Calculated properties

Li2Si3O7 (Pbcm) ([100] axis strained by +1.6%, remaining dimensions unchanged) was studied in HSE06, where its CBM effective mass equals 0.55 mₑ.
Within PBEsol, In2PbFeCl6 (R-3) is found to have a magnetization M of 0.4 μ_B/atom.
Within vdW-DF-cx, AlMo5 (Cmmm) is found to have a density of electronic states g(E) within roughly 0.2 eV on either side of the Fermi level of 0.810 states/eV per atom.
Sr2LiZn2Sb3 (P63/mmc) (under 0.5 GPa) was studied in PET-OMat-S (machine-learned potential), where its V/N equals 28 A^3/atom.
rock salt LiBr (Fm-3m) was studied in LDA, where its static dielectric constant equals 11. As measured, it has a static permittivity of 13.2 (NaCl type, infrared reflectivity oscillator fit).
Within HSE06, Cd3HgS4 (Amm2) is found to have a calculated bandgap of 1.6 eV.
Within r2SCAN, BaHfP2O8 (P-3m1) is found to have a CBM effective mass of 0.73 mₑ.
Na4LiI5 (R-3m) ((11-20) in-plane biaxial strain of +2%) was studied in PBEsol, where its calculated smallest valence-to-conduction band gap at the same k-point equals 3.500 eV.